DFT results

[HISS] monoclinic Ti₈C₃N₂ (C2/m): mean density of states in a window of roughly ±0.4 eV centred on E_F = 0.345 states/eV per atom
[rVV10] Pt3S2Se2Te2 (C2/m), neutral Pt interstitial, 27-atom cell: mean density of states in a window of roughly ±0.4 eV centred on E_F = 0.340 states/eV per atom